With GAM, we obtain for Cs₂AgTlCl₄F₂ [I4/mmm, no. 139] a cell volume per atom of 28.3 Å^3/atom. With HISS, we obtain for Ru6ZnSi [P4/mmm] (on the lattice of Fe6ZnSi) a calculated bandgap of 0.00 eV. Calculations on V₂Pd₈NiRu [C2/m, no. 12] (ε_[010] = +0.8%, uniaxial) with r²SCAN yield a lowest Γ-point phonon frequency excluding acoustic modes (imaginary reported as negative) of -93.73 cm⁻¹. With r2SCAN+rVV10, we obtain for MoPt₂S₆ [C2/m, no. 12] an average distance from the Mo site to its 6 nearest neighbors of 2.461 angstrom. With GGA-PBEsol, we obtain for Hf2TiSi6 [C222] a bulk elastic modulus of 149 GPa. With r2SCAN+rVV10, we obtain for Ti₂V₃Ni [R-3m, no. 166] a density of states N(E) averaged over approximately E_F ± 0.2 eV of 0.874 states/eV per atom. Calculations on NbSnSSe₃ [P3m1, no. 156] with GGA-PBEsol yield a density of states N(E) averaged over approximately E_F ± 0.2 eV of 0.603 states/eV per atom. With HSEsol, we obtain for W₂TiCr₃ [Amm2, no. 38] a cell volume per atom of 13.2 Å^3/atom. Calculations on HfNb₂Si₂C₅ [P3m1, no. 156] with SevenNet-0 (machine-learned potential) yield a Voigt–Reuss–Hill shear modulus of 52.85 GPa, a Young's modulus (Voigt–Reuss–Hill average) of 146.0 GPa, an elastic stiffness coefficient c11 of 290.0 GPa, an elastic stiffness coefficient c12 of 146.9 GPa, an elastic stiffness coefficient c13 of 157.4 GPa and an elastic stiffness coefficient c33 of 355.1 GPa. With HISS, we obtain for Sc₂Pt₄ZnCd [Cmmm, no. 65] a cell volume per atom of 16.2 Å^3/atom. Calculations on Hg₄Zn₂S₃Se₃ [P3m1, no. 156] ((0001)-plane biaxial strain: -2.25%) with PBEsol+U yield a strain energy of 7.292 meV atom⁻¹ and a direction-averaged in-plane stress σ_ip (positive for tension) of -2.046 GPa. With r²SCAN, we obtain for CaLaPdAu [Amm2] an enthalpy of formation of -0.85 eV per atom.